1. blue gold (AuIn<sub>2</sub>), Y-on-In substitution, site fraction 1/16: SOGGA (remark: doubtful) energy of substitution -0.91 eV
2. triclinic CaGe<sub>2</sub>O<sub>5</sub>, Mn-on-Ge substitution (site 3 of 3), site fraction 1/8: hybrid DFT (HSE06) energy of substitution 1.64 eV